At the PBEsol on HSE06 geometries level, the O_As–Si_Ga center in AsGa (charge -1, spin 1/2, about Cs symmetry, nucleus: As with 4 Ga at 2.44 to 2.68 Å, 2.68 Å from the atom with the most spin, mean of 2 alike) (remark: this charge is never the stable one; not a gapped ground state in this method; the isotropic part lacks core polarization; in a test radical the isotropic part was over 25% off the all-electron value) shows a ⁷⁵As isotropic hyperfine coupling constant a_iso of 199 MHz and a b(⁷⁵As) (anisotropic hf term, A∥ = a + 2b) of 8.55 MHz.

According to PBEsol on HSE06 geometries, the As_Si–Ti_Si center in 4H-CSi (4H polytype, charge 0, spin 1/2, on the hexagonal site of Si and the quasi-cubic site of Si, about Cs symmetry, nucleus: As with 4 C at 1.89 to 1.94 Å, part of the defect, 3.2 Å from the atom with the most spin) (remark: the isotropic part lacks core polarization; in a test radical the isotropic part was over 25% off the all-electron value) has a ⁷⁵As isotropic hyperfine coupling constant a_iso of 411 MHz and a b(⁷⁵As) (anisotropic hf term, A∥ = a + 2b) of 4.93 MHz.

At the DD-PBE0 on HSE06 geometries level, the As_N–F_i center in GaN (charge 0, spin 1/2, about Cs symmetry, nucleus: As with 1 F at 2.15 Å and 4 Ga at 2.30 to 2.40 Å, part of the defect and with the most spin) (remark: this charge is never the stable one; the isotropic part lacks core polarization) shows a ⁷⁵As isotropic hyperfine coupling constant a_iso of 44.8 MHz and a b(⁷⁵As) (anisotropic hf term, A∥ = a + 2b) of 167 MHz.